Within PET-OMat-S+D3(BJ) (machine-learned potential), AlGa6As7 (R3m) is found to have a formation energy per atom of -0.3 eV atom⁻¹.

Sr2RuAlS6 (Fm-3m) was studied in DFT-r2SCAN, where its formation energy per atom equals -1.1 eV atom⁻¹.

Ta4VMo (Amm2) was studied in MACE-MPA-0 (machine-learned potential), where its formation energy per atom equals -0.1 eV atom⁻¹.

Cs2SrBe2F8 (R-3m) was studied in DFT-r2SCAN, where its formation energy per atom equals -3.6 eV atom⁻¹.

VGaS2 (R-3m) was studied in DFT-HSE06 (remark: doubtful: it includes the strain energy of another functional's geometry), where its formation energy per atom equals -0.7 eV atom⁻¹.

Within DFT-r2SCAN, Hf3CoNi2Si3 (P3m1) is found to have a formation energy per atom of -0.3 eV atom⁻¹.

KGe6 (Cmcm) was studied in DFT-r2SCAN, where its formation energy per atom equals 0.0 eV atom⁻¹.

Within DFT-HSE06, CuAg (P21/m) is found to have a formation energy per atom of 0.1 eV atom⁻¹.